Simulation summary

compound; symmetry; case; theory; remark; result; measured
lead(II) oxide; -; sheet, biaxial in-plane strain ε = +1.5%; PBEsol; -; ionisation energy 4.60 eV; -
GeBi₂S₂Te₂; -; sheet; rSCAN; doubtful; conduction band minimum below the vacuum level 5.13 eV; -
MoSeTe; P6₃mc, hexagonal; -; HSE06@PBE; -; calculated lowest direct band-gap energy E_dir 1.701 eV; -
titanium dioxide; P3₂21, trigonal; -; PBE; -; calculated band gap 3.36 eV; TiO2 (phase not stated): band gap = 3.0 eV (298 K)
NbVO₄; Cmmm, orthorhombic; -; LDA; -; "density of states within about 0.2 eV of the Fermi energy 0.621 states/eV per atom; spin polarization near E_F 83.65 %; largest local magnetic moment (spin contribution) 1.533 μ_B"; -
PbMnF₄; I4₁/a, tetragonal; -; r2SCAN; -; magnetization M 0.00 μB/atom; -
AuIn; Imma, orthorhombic; -; vdW-DF-C09; -; V/N 20.5 A^3/atom; -
ordered Sn₀.₅Si₀.₅O₂; I-4, tetragonal; (110) biaxial strain, ε = +0.5%; HSE06@PBE; -; calculated band gap 5.06 eV; -
MgTiS₃; Cm, monoclinic; -; r2SCAN; -; "mass density 2.795 g/cm^3; avg. NN distance r_NN 2.385 angstrom; cell parameter a 18.54 angstrom; b 3.529 angstrom; unit-cell parameter c 6.122 angstrom; interaxial angle β in the conventional cell 92.88 deg"; -
ordered AlP₀.₅As₀.₅; P-4m2, tetragonal; strained +4.5% in shear between [100] and [001]; PBE; -; calculated band gap 1.07 eV; -
TaMn₂ Laves phase; -; (0001) biaxial strain, ε = +1.6%; PBEsol; -; min. optical phonon freq. at Γ (imag. as negative) 70.15 cm-1; -
ordered YSc₀.₅Al₀.₅N₂; I4/mmm, tetragonal; -; PBE; doubtful; effective mass of electrons 0.25 m_e; -
LaGaGe; I4₁md, tetragonal; -; WC; -; density of states within about 0.2 eV of the Fermi energy 0.352 states/eV per atom; -
orthorhombic tridymite (silica); C222₁, orthorhombic; +1.5% uniaxial strain parallel to [010]; PBEsol; -; effective mass of electrons 0.56 m_e; SiO2 (amorphous): electron mass = 0.5 m_e (film, tunnelling effective mass, thermally grown thin oxide, Fowler-Nordheim tunnelling)
platinum ditelluride; -; sheet; PBEsol; -; "avg. NN distance r_NN 2.684 angstrom; thickness between the outermost atoms 2.772 angstrom; cell parameter a 3.980 angstrom; ⟨d_NN⟩ (Te site, 3-fold coordination) 2.684 angstrom"; -
CaCdHg₆S₈; P-42m, tetragonal; -; PBE; -; V/N 27.4 A^3/atom; -